Simulation summary

r²SCAN gives a Ne interstitial defect in cubic Ga12CoY4 (space group Im-3m, cubic) a change in total magnetization of the cell upon insertion of one Ne atom of 0.00 μ_B.